anatase TiO2 with 4 interstitial H and 1 Ti vacancy in 16 formula units, lowest arrangement found, stress-free, space group P-4 | DFT (PBEsol) (remark: not checked against measurements) | lowest zone-center optical phonon (51-atom cell, no LO-TO splitting): 70 cm-1 | highest zone-center optical phonon (51-atom cell, no LO-TO splitting): 2974 cm-1
Hf-substituted perovskite SrTiO₃ (1 Hf on Ti sites per 4 formula units), (001) film at 0% biaxial strain, space group P1 | DFT (PBEsol) (remark: not checked against measurements; for one orientation of the dopants) | lowest zone-center optical phonon (20-atom cell, no LO-TO splitting): 32 cm-1 | highest zone-center optical phonon (20-atom cell, no LO-TO splitting): 825 cm-1
rutile TiO2, (111) film strained 50% of the way to the lattice of IrO2, space group C2/m | DFT (PBEsol) (remark: not checked against measurements) | lowest zone-center optical phonon (24-atom cell, no LO-TO splitting): 22 cm-1 | highest zone-center optical phonon (24-atom cell, no LO-TO splitting): 806 cm-1
anatase TiO2 with 1 Nd for Ti and 1 interstitial H in 8 formula units, lowest arrangement found, stress-free, space group P1 | DFT (PBEsol) (remark: not checked against measurements) | lowest zone-center optical phonon (25-atom cell, no LO-TO splitting): 59 cm-1 | highest zone-center optical phonon (25-atom cell, no LO-TO splitting): 3296 cm-1